First-principles data

With r2SCAN+rVV10, we obtain for the reaction Al-N + H2 → Al-H + H-N of one molecule with one Al-N bond in amorphous Al3O3N (at one 1.97 Å bond picked as typical, with the attacked Al bonded to 3 O and 2 N, and the leaving N to 4 Al at angles of 88°, 98° and 124° to the bond, with the molecule beside it, before it reacts) (remark: a learned potential made the glass; other bonds change too) a distance from the attacked Al to the leaving N of 1.97 Å, a distance from the attacked Al to the molecule's attacking H of 2.63 Å, a distance from the molecule's attacking H to the transferred H of 0.75 Å and a distance from the leaving N to the transferred H of 2.58 Å.